Computed values

Q: What does PBEsol on rescaled r²SCAN geometries give for an O interstitial defect (O_i) in trigonal Ta2C [No. 164] (under 1 bar of O2, if no compound forms) (remark: not checked against measurements; beyond the dilute limit, so only a formal value)?
A: The log10 of the solubility in O atoms per host atom (100 °C) is 27.4, the log10 of the solubility in O atoms per host atom (400 °C) is 12.9 and the log10 of the solubility in O atoms per host atom (800 °C) is 6.3.

Q: What does PBEsol on rescaled r²SCAN geometries give for interstitial O in Mo2C [Pbcn] (under 1 bar each of H2O and H2, if no compound forms) (remark: not checked against measurements; the lowest interstitial has a host atom off its site, which may take a high barrier to reach; in the undisturbed crystal it would dissolve less, bind to vacancies more strongly and perhaps move faster)?
A: The log10 of the solubility in O atoms per host atom (100 °C) is -30.9, the log10 of the solubility in O atoms per host atom (400 °C) is -18.2 and the log10 of the solubility in O atoms per host atom (800 °C) is -12.1.